compound & space group & case & theory & result \\
\hline
rock-salt HfC & Fm3̄m & - & DFT-r2SCAN & density of states within about 0.2 eV of the Fermi level 0.117 states/eV per atom \\
Co₃Pb & Cmcm & - & WC & density of states within about 0.2 eV of the Fermi level 0.909 states/eV per atom; spin polarisation near the Fermi level -37.80 %; largest spin moment on one atom 1.570 μB \\
RuOCl₂ & Immm & external pressure of 2 GPa & HSE06+D3(BJ) & density of states within about 0.2 eV of the Fermi level 0.186 states/eV per atom; mean Fermi velocity 9.368 10⁵ m/s \\
ordered YAs₀.₅Sb₀.₅ & P3m1 & external pressure of 1.5 GPa & DFT-r2SCAN & density of states within about 0.2 eV of the Fermi level 0.139 states/eV per atom \\